Calculated properties

Crystal, Symmetry, Theory, Remark, Formation enthalpy [eV per atom]
PbY2C, P63/mmc, rev-vdW-DF2, doubtful: it includes the strain energy of another functional's geometry, -0.59